amorphous InGaZnO4, Zn atom (bonded to 4 O; 3.51 Å from the defect) at an O vacancy (charge 0; the missing O was bonded to 1 In and 2 Ga; nearest metals Ga at 1.9 Å, In at 2.2 Å, Ga at 3.0 Å, In at 3.0 Å and Zn at 3.5 Å) / r2SCAN (remark: such values missed their lab check; a learned potential made the glass; includes a lasting rearrangement of the glass) / quadrupole coupling C_Q of ⁶⁷Zn: 17.6 MHz / field-gradient asymmetry η: 0.32